hexagonal Re (P6₃/mmc, no. 194), in shear on (0001) along [2-1-10], other stresses relaxed | r²SCAN (remark: not checked against measurements; in r2SCAN the structure is unstable, or nearly so, even before it's strained; earlier instabilities weren't tested) | shear strain (engineering) at peak stress 13 %